Calculated properties

According to r2SCAN, WZr$_4$TiN$_6$ (space group P4mm) (on the lattice of HfZr4TiN6) has a density of states within about 0.4 eV of the Fermi level of 0.437 states/eV per atom.